Calculated properties

* perovskite LaO3Sc, S-on-O substitution (4-fold site), 1 in 24: r2SCAN meta-GGA substitution energy E_sub 3.9 eV
* rhombohedral CoMn3Si2V2 (R3m), Pt-on-Co substitution, 1 in 4: DFT-LDA DOS within ~0.4 eV of EF 0.591 states/eV per atom
* Cu4TiSiSe2Te4 (Cm): r2SCAN meta-GGA formation energy -0.3 eV atom⁻¹
* Cu2Al, (001) film, about 8 Å thick ({0001} on the underlying hexagonal axes): DFT (PBEsol) lattice constant a 4.416 Å, lattice parameter b 7.874 Å, average nearest-neighbor distance ⟨dNN⟩ 2.539 Å, thickness excluding van der Waals radii 6.645 Å
* monoclinic NaS2Sb, (001) surface, 11.3 Å film: HSE06 hybrid DFT specific surface energy 0.2 J/m²
* monoclinic Ba3Ga4Si2 (C2/m), neutral missing Ga atom (next to 1 Ga and 2 Si), 27-atom cell, from the pure elements: SevenNet-0 (machine-learned potential) formation energy E_f 0.9 eV
* Mg2RuH4 (Cmcm), Li substituting for Mg, 1 in 16: PET-MAD-S 1.6 (machine-learned potential) substitution energy E_sub 0.3 eV
* tetragonal ordered CaPd2Ge1.5Si0.5 (P-4m2), neutral missing Pd atom (site 3 of 3), 30-atom cell, from the pure elements: SevenNet-0 (machine-learned potential) formation energy E_f 1.3 eV